rock-salt ZnO [Fm-3m]; GW (G0W0@PBEsol); computed smallest direct gap 3.096 eV; vs experiment: ZnO (wurtzite, P63mc): band gap = 3.2 eV
NiO2, 2D sheet, +3% in-plane biaxial strain; PW91; energy relative to the unstrained cell 20.75 meV/atom; mean in-plane stress, positive in tension 4.742 N/m
In2PBr, 2D sheet, +1.2% in-plane biaxial strain; PET-MAD-S 1.6+D3(BJ) (machine-learned potential); energy relative to the unstrained cell 2.337 meV/atom; mean in-plane stress, positive in tension 1.157 N/m
cubic Rb4ZrSe4 [P-43m, #215]; DFT-PBEsol; mean electron mass 0.44 m_e
hexagonal WSn3Te8 [P-6m2, #187]; optB88-vdW (remark: without LO-TO splitting); top optical phonon 174 cm-1
monoclinic Ba3ScMnO6 [C2/c, #15]; DFT-r2SCAN; largest spin moment on one atom 3.690 μB
zinc-blende ZnS [F-43m, #216], (001) in-plane biaxial strain of -1.2%; revPBE; mean electron mass 0.18 m_e; vs experiment: unstrained ZnS (cubic, F-43m): electron mass = 0.34 m_e
cubic Si3N4 [Fd-3m, #227], cell parameters taken from Ge3N4; HSE06@PBE; computed band gap 3.8 eV; vs experiment: unstrained Si3N4 (amorphous): band gap = 5.0 eV (298 K)
orthorhombic SrRuO3 [Cmcm, #63]; WC; density of states within about 0.2 eV of the Fermi level 0.617 states/eV per atom
tetragonal Ni2AlSe2 [I4/mmm, #139]; DFT-PBE; resistivity times mean free path, ρλ (along c) 11.20 10⁻¹⁶ Ω m²
orthorhombic Sn2PbSi5 [Cmm2, #35], +2% biaxial strain in (001), no Poisson relaxation; DFT-PBEsol; computed band gap 0.0 eV
tetragonal InGa2As3 [I-4m2, #119], (001) in-plane biaxial strain of -1.2%; DFT-PBEsol (remark: without LO-TO splitting); top optical phonon 255 cm-1